Computed values

At the r2SCAN+U level, Ca2MnGaO5 (space group Pnma) shows an rms displacement of Ca along the a axis at 298 K of 0.094 Å, an rms displacement u_rms of Ca along [010] at T = 298 K of 0.079 Å, a Ca c-axis RMS displacement at 298 K of 0.085 Å, an rms displacement of Mn along the a axis at 298 K of 0.057 Å, an rms displacement u_rms of Mn along [010] at T = 298 K of 0.082 Å and a Mn c-axis RMS displacement at 298 K of 0.059 Å.